Calculated properties

1. K₂ReICl₅ (I4mm): HSE06 total magnetic moment per atom 0.33 μB/atom
2. MnBiSbTe₄ (R3m): PET-OMat-S+D3(BJ) (machine-learned potential) c44 22.51 GPa, Poisson's ratio (Hill) 0.286
3. CdTiCl₆ (C2): LDA (remark: doubtful) orientationally averaged effective hole mass (harmonic average) 1.792 m_e
4. 2H-WSSe, nanosheet, 3-layer: PBE+D3(BJ) (remark: doubtful) electron affinity χ 5.31 eV
5. LiNbO3-type manganese titanate, vanadium-for-Ti substitution, substituted fraction x = 1/8: PBEsol a-axis length 5.091 Å, lattice parameter c 13.79 Å, average nearest-neighbor distance at the 6-coordinate dopant site 1.970 Å, relative change in mean atomic volume -0.716 %
6. ZnSiSb₂(11-20) surface (R3m), film 4.3 angstroms in thickness: r²SCAN+SOC ionization potential 5.24 eV
7. B1 sodium bromide, Cl_{Br} defect, substituted fraction x = 1/16: PBE a-axis length 6.011 Å, average nearest-neighbor distance at the 6-coordinate dopant site 2.926 Å, relative change in mean atomic volume -0.990 %
8. Y4P3S (Pm-3m): SevenNet-0 (machine-learned potential) Voigt–Reuss–Hill shear modulus 44.58 GPa, Young's modulus (Voigt–Reuss–Hill average) 115.1 GPa, largest normal-mode wavenumber at the simulation cell's Brillouin-zone center 282.9 cm-1, alloy formation enthalpy from the Fm-3m parent compounds YS and YP -53.51 meV/atom
9. TaVO₅(010) surface (P2₁/m), film 7.4 angstroms in thickness: rSCAN ionization potential 6.98 eV
10. GaAlNAs(11-20) surface (P3m1), film 5.4 angstroms in thickness: r²SCAN electron affinity χ 4.48 eV
11. tetragonal zirconia(100) surface, film 7.2 angstroms in thickness: PBEsol surface energy per unit area 1.10 J m⁻² [experiment: ZrO2 (tetragonal, P42/nmc): mean surface energy = 0.9 J/m² (powder, nanostructure, surface enthalpy, nanocrystalline, area from XRD crystallite size, oxide melt solution calorimetry)]
12. Fe₂Co₄InAl (R-3m): PBEsol highest spin moment of any atom 2.732 μB
13. cadmium metastannate (CdSnO₃) (C2/m): optB88-vdW mean atomic volume 14.2 A^3/atom
14. TiSiN₂O (Cc): MACE-MPA-0+D3(BJ) (machine-learned potential) (remark: doubtful: it relaxed to a cell whose proportions differ from the given one's by over 8%) incompressibility 106 GPa
15. CaMgF₄ (Cmmm), Ag_{Mg} defect, substituted fraction x = 1/4: PBE a-axis length 6.982 Å, b-axis length 7.161 Å, lattice parameter c 3.436 Å, average nearest-neighbor distance at the 6-coordinate dopant site 2.299 Å, relative change in mean atomic volume 3.671 %
16. Al₃NPSb (Cm): PET-OMAD-S (machine-learned potential) mean atomic volume 18.3 A^3/atom